DFT results

Compound & Symmetry & System & Method & Remark & Result \\
\hline
polar orthorhombic (Pca21) ZrO2 with Ti on 6.25% of the cation sites & - & (001) film at +2% biaxial strain, one quasi-random Zr30Ti2O64 cell & r²SCAN+rVV10 & - & mean Born effective charge of Ti 5.31 e; mean Born effective charge of Zr 5.40 e; mean Born effective charge of O -2.69 e \\
Br2 adsorbed on Si0.5Ge0.5(100)-(2×1), with one H on each dimer atom & - & coverage 0.82 per nm², intact & rev-vdW-DF2//r²SCAN+rVV10 & not checked against measurements; one random arrangement of the alloy; at best metastable, as a reacted form is lower in r2SCAN+rVV10 & adsorption energy (negative if bound) -0.44 eV \\
WSi$_{2}$ & I4/mmm, no. 139 & vacancy-mediated migration of titanium, substituting for W, as a complex with a vacant W site & RPBE on r²SCAN geometries & not checked against measurements; an upper bound; activation energies built on it missed their lab check & migration barrier (within the (001) plane) 6.38 eV; top of the highest hop in which the guest moves (above the lowest guest-vacancy pair) 4.90 eV \\
reaction NbCp(CO)4* → NbCp(CO)3* + CO* on Si-terminated NbSi2(10-12) & - & - & rev-vdW-DF2 & - & Nb-C distance in the transition state (breaking bond) 2.87 Å; magnitude of the transition state's imaginary frequency (rigid slab) 163 cm-1; net Bader charge on the adsorbate in the transition state -1.45 e; zero-point correction to the forward barrier -0.03 eV \\
gaseous InMe2(NCO)⁺ & - & doublet, cation of: (isocyanato)dimethylindium & ωB97X-D3(BJ) & - & highest Hirshfeld spin population on one methyl ligand 0.73; Hirshfeld spin population on the isocyanato ligand 0.07 \\
a free-standing (110) film of 4 cation layers cut from rutile (P42/mnm) TiO2 & - & 2×1 cell, with 5 H2O taken up on each face per 38 Å² cell & r²SCAN+rVV10 & not checked against measurements & change from the bulk in the spacing between cation layers 1 and 2 (counted from the surface, mean of both faces) 0.3 %; change from the bulk in the spacing between cation layers 2 and 3 (counted from the surface, mean of both faces) 0.4 % \\
SiHCl3 adsorbed on hydroxylated monoclinic ZrO2(-111), with 4.5 bridging OH per nm² & - & coverage 0.75 per nm², intact & r²SCAN+rVV10 & not checked against measurements; at best metastable, as a reacted form is lower in r2SCAN+rVV10; a bond of the surface opens & adsorption energy (negative if bound) -2.16 eV \\
GaN & - & $\mathrm{Na_{Ga}}$, charge 0, spin 1, about Cs symmetry, nucleus: Ga with 4 N at 1.89 to 1.98 Å, 4.8 Å from the atom with the most spin, mean of 3 alike & DFT-HSE06 & - & quadrupole coupling eQVzz/h of ⁶⁹Ga -19.0 MHz; field-gradient asymmetry η 0.28; net spin on the atom (in its Voronoi cell) 0.000 electrons; net s spin on the atom (in its PAW sphere) -0.001 electrons; net d spin on the atom (in its PAW sphere) 0.001 electrons \\
wurtzite ZnO & P63mc & vacancy of O, charge +1, spin 1/2, about C3v symmetry & r²SCAN on HSE06 geometries & this charge is never the stable one & net spin on all the O atoms 0.39 electrons; net spin on all the Zn atoms 0.61 electrons \\
substrate-free Hf$_{0.5}$Zr$_{0.5}$O$_{2}$ film with a thickness of 6 cation layers, cut parallel to the (001) plane of the polar Pca21 crystal & - & polarized along c, alternating planes of hafnium and zirconium, ion pairs added at 1 per 26 Å², F⁻ on the positive face and H⁺ on the negative face & LDA on r²SCAN+rVV10 geometries & not checked against measurements; sensitive to the arrangement of H & vacuum level at the polarization's positive face minus that at its negative face 0.03 eV \\
Al-doped m-HfO$_{2}$ (P21/c), 6.25 cat% Al, with 1.56% compensating O vacancies & - & lattice-matched to the polar phase's (111) plane under +2% biaxial strain, own minimum-energy orientation, cation disorder from a single Hf$_{30}$Al$_{2}$O$_{63}$ SQS & r²SCAN+rVV10 & - & density 10.131 g/cm³; effective polar phonon frequency 331 cm-1 \\
Si & Fd-3m, no. 227 & decohesion at a (111) layer of beryllium atoms substituting for silicon, Γ_Be = 1.95 nm⁻² (1 per 4 primitive 2D cells), cell charge q = 0, cleaved between atomic planes spaced by 2.36 Å & DFT-r2SCAN & not checked against measurements; may depend on the slab's thickness; less certain, as the guest may lift the face's reconstruction & change in the relaxed work of separation per Be atom (its segregation energy from the crystal to the new surface, negative if it embrittles) -1.80 eV; relative change in the relaxed work of separation (from the pure crystal's) -18.6 %; relaxed work of separation (both faces together) 2.47 J/m² \\
intermediate of the gas-phase ligand exchange Ni(acac)2 + BH3 → NiH(acac) + BH2OC(CH3)(CHC(CH3)(O)) & - & triplet, with both the old and the new bonds; acac: acetylacetonate & ωB97M-V//ωB97X-D3(BJ) & not checked against measurements; a ground state's spin is unsure & enthalpy at 298 K relative to the separated reactants -99.2 kJ/mol \\
polar Pca2₁ phase of HfO$_{2}$ with 3.12 cat.% Mg and compensating vacancies on 1.56% of O sites & - & (001) film with ε$_{xx}$ = ε$_{yy}$ = -2% in the film plane, one quasirandom Hf$_{31}$MgO$_{63}$ supercell, monodomain, index 1 for the long axis, index 3 for the polarization direction relative to fluorite & r²SCAN+rVV10 & not checked against measurements & piezoelectric constant d33,f of a clamped film (along its normal) -1.47 pm/V \\
bilayer-stepped 4H-SiC(000-1), otherwise H-saturated & - & reaction SiHCl(g) → SiHCl* (addition to dangling bonds; the Si atom bridges the two sites) at two neighbouring atoms of a step's edge (bare Si and bare Si), surface cell area 2.62 nm² & RPBE//r²SCAN+rVV10 & not checked against measurements; a structure isn't fully relaxed; its electronic state is in doubt; one of the step's bonds has already formed & adsorption energy before reaction (negative if bound) -2.42 eV \\
regular Si–Si bond near the Si(001)/Si$_{4}$O$_{5}$N$_{2}$ interface & - & 0.1 Å into the amorphous Si4O5N2 from interface 2, total charge 0, reaction: among the atoms of Si-Si + H2O, a step that breaks Si-Si and O-H and forms Si-H, Si-O and Si-H & r²SCAN+rVV10 & one path at one site in one model; not checked against measurements & energy of the initial state relative to the neutral site alone and H2O in the gas -0.12 eV; energy of the final state relative to the neutral site alone and H2O in the gas 1.26 eV \\
hydrolysis of the Si–N bond in the silicon nitride cluster model Si(NHSiH$_{3}$)$_{2}$(OH)-NHSiH$_{3}$ by water in aqueous solution & - & 3 additional explicit water molecules, pure water, associative pathway, not the lowest one found & ωB97M-V/C-PCM//B3LYP-D4 & this method missed its lab check; ωB97M-V's Si-N barriers are far below those from measured etch rates & Gibbs energy barrier at 25 °C (largest rise from the reactants or any minimum reached first) 112.7 kJ/mol \\
(111)-oriented CoSi$_{2}$ with a bare surface ending in the atomic planes Si, Co, Si & - & surface Si atom (bonded to 3 Co and 2 Si, and to F of the adsorbate; 0.1 Å above the adsorbate-free surface's top heavy atom; one of 2 alike) beside reacted SF6 (split into F3S (on Co) and 3 × F (on Si)), coverage 0.91 × 10¹⁴ cm⁻² & RPBE ΔSCF on r²SCAN+rVV10 geometries & its lab check passed, but had no case like this; other products may be lower & core-level Si 2p3/2 binding energy (from the Fermi level, calibrated to one measured line) 100.13 eV; core-level Si 2p3/2 binding-energy shift (relative to the substrate's own line) 0.63 eV \\
reaction Ru(dmbd)(CO)2* → Ru(dmbd)(CO)* + CO* on Ru(10-15) & - & dmbd: 2,3-dimethylbutadiene & harmonic transition-state theory on optB88-vdW//rev-vdW-DF2 & the same calculation in rev-vdW-DF2 missed its lab check on barriers; a bond is so stretched that an adsorbate may be little more than its pieces; the barrier may be far too high, as the path may not begin at the reactant's lowest pose; the path may not begin at the reactant's pose & log10 of the forward rate constant in s⁻¹ (200 °C) 7.1; log10 of the forward rate constant in s⁻¹ (300 °C) 8.0; log10 of the forward rate constant in s⁻¹ (400 °C) 8.7 \\
InGaZnO$_{4}$ & P2/m, no. 10 & ($\mathrm{V_{Zn}}$–$\mathrm{Al_{Zn}}$) defect complex, Ga and Zn ordered in rows, charge 0, spin 1/2, about C1 symmetry, nucleus: In with 6 O at 2.10 to 2.28 Å, 4.62 Å from the atom with the most spin & DFT-HSE06 & this charge is never the stable one; the isotropic part lacks core polarization & isotropic ¹¹⁵In hyperfine coupling a -15.0 MHz; axial ¹¹⁵In hyperfine coupling b (A∥ = a + 2b) 0.42 MHz \\
scandium-doped tetragonal HfO$_{2}$ (space group P42/nmc) with Sc on 6.25% of its cation sites and compensating vacancies on 1.56% of its O sites & - & lattice-matched to the polar phase's (001) plane under -3% biaxial strain, own minimum-energy orientation, cation disorder from a single Hf$_{30}$Sc$_{2}$O$_{63}$ SQS & r²SCAN+rVV10 & - & volume per cation site 32.06 Å³; mean in-plane stress (positive if tensile) -9.8 GPa \\
a-InZnO (In:Zn = 1:3) & - & O atom (bonded to 1 In and 3 Zn; 3.05 Å from the defect) at an O vacancy holding two H (charge +2; as one H on metal and a hydroxyl; the missing O was bonded to 1 In and 3 Zn; nearest metals Zn at 2.0 Å, Zn at 2.3 Å, Zn at 2.4 Å, In at 2.4 Å and Zn at 3.2 Å) & DFT-r2SCAN & such values missed their lab check; a learned potential made the glass & quadrupole coupling C_Q of ¹⁷O -1.06 MHz; field-gradient asymmetry η 0.73 \\
isolated system of one neutral iron atom and one neutral cobalt atom & - & energies in the center-of-mass system, collision at zero impact parameter, lowest state found & scalar-relativistic CCSD(T) & not checked against measurements & distance of closest approach (at 10 eV) 1.348 Å; distance of closest approach (at 30 eV) 1.126 Å; distance of closest approach (at 100 eV) 0.908 Å; distance of closest approach (at 1000 eV) 0.517 Å; distance of closest approach (at 3000 eV) 0.3649 Å \\
otherwise bare GaAs(110) & - & reaction C2H5* → H* + C2H4(g) (β-hydride elimination; the group's β H atom goes to a surface As atom that is bonded to its site) at two bonded surface atoms (Ga-C2H5 and bare As), surface cell area 1.35 nm² & r²SCAN+rVV10 & - & length of the new H-As bond in the product 1.51 Å \\
adsorbate-free Mo(110) against non-crystalline Si$_{3}$N$_{4}$ with 4.3 NH$_{2}$ and 4.3 NH per square nanometre & - & initial uptake of MoCl5 after the inhibitor aniline (100 Pa; a layer with a one-molecule gap in each cell wherever it stays), at 10 Pa precursor & transition-state theory on r²SCAN+rVV10 (no better than guessing on published processes) & this method missed its lab check on sticking probabilities; first steps on ideal surfaces, not a film's selectivity; one patch of a glass that a learned potential made; the slab has a lower form; this approach missed its lab check on selectivity; uptake on Mo(110) may be too high; uptake on Si3N4 may be too high & log10 of the uptake rate on Mo(110) over that on Si3N4 (250 °C) 0.0; log10 of the uptake rate on Mo(110) over that on Si3N4 (400 °C) 0.1; log10 of the uptake rate on Mo(110) over that on Si3N4 (550 °C) 0.5 \\
bare β-Ga2O3(010) & - & reaction SiMe3(NMe2) → SiMe3* + NMe2* (dissociative adsorption), 1.37 nm² cell & RPBE//r²SCAN+rVV10 & not checked against measurements & adsorption energy before reaction (negative if bound) -0.33 eV; reaction energy (from the separated reactants to the product) -1.25 eV \\
gas-phase dissociative ionization e⁻ + Hf(NMe2)(OH)2 → Hf(OH)2⁺ + NMe2 + 2 e⁻ & - & - & CCSD(T)//ωB97X-D3(BJ) & not checked against measurements & thermochemical threshold energy at 0 K 10.43 eV \\
RhSi & P2$_{1}$3, no. 198 & unsupported 0.81-nm-thick nanosheet with (111) faces, made, thickness: 12 atomic layers, surfaces: nonequivalent, top termination: Rh, cut 0.81 Å above the next Si layer & PBEsol on rescaled r²SCAN geometries & not checked against measurements & excess energy over the bulk crystal (0 K) 0.433 eV/atom; excess energy per nominal surface area (0 K) 2.20 J/m² \\
hydroxylated α-quartz SiO$_{2}$(0001) (9.7 geminal silanols per nm²) with 3.5 OH per nm² exchanged for Cl & - & surface unit cell of 1.44 nm² & HSE06//r²SCAN+rVV10 & - & shift of the vacuum level from the unmodified surface (against the potential deep in the slab) 0.12 eV \\
lone aluminum adatom at a B step on Al(111) whose edge has silicon in every second site & - & - & r²SCAN+rVV10 & this method missed its lab check on metal adatoms; the added element's arrangement is assumed & adsorption energy at the step's foot, from the free atom (negative if bound) -3.472 eV \\
bare TiN(100) & - & ordered monolayer of the amine C6H7N (R-NH2 → RNH2*, R = phenyl), 4.48 molecules per nm², 2 per cell & optB88-vdW on rev-vdW-DF2 geometries & not checked against measurements; noisy by about 0.05 eV & work function of the uncoated surface 3.19 eV \\
the reaction SiH2Cl2* → SiH2Cl* + Cl* on Si-terminated TaSi2(10-12) & - & - & RPBE//rev-vdW-DF2 & not checked against measurements & reaction energy (each species adsorbed separately) -0.50 eV \\